| Compound | Symmetry | Case | Method | Valence band maximum below the vacuum level [eV] |
|---|---|---|---|---|
| ordered Ge0.5Si0.5C | R3m | (11-20) slab, 4.7 Å film, hydrogen-capped | DFT (PBEsol) | 4.97 |
| ordered Ga0.5Al0.5N | P3m1 | (11-20) slab, 9.4 Å film | SCAN | 6.10 |